Formula, Case, Method, Remark, Surface energy referenced to the bulk and molecular H₂ [J m-2]
zinc-blende Si₀.₅Ge₀.₅(110), "15.7 Å film, hydrogen-capped", PET-OMAD-S (machine-learned potential), -, 0.231
diamond-cubic Ge(001), "8.6 Å film, hydrogen-capped", RPBE, doubtful: it includes the strain energy of another functional's geometry, 0.691
zinc-blende SiC(110), "7.7 Å film, hydrogen-capped", PBE+D3(BJ), doubtful: it includes the strain energy of another functional's geometry, 0.218
diamond cubic Si(111), "9.4 Å film, hydrogen-capped", RPBE, doubtful: it includes the strain energy of another functional's geometry, 0.095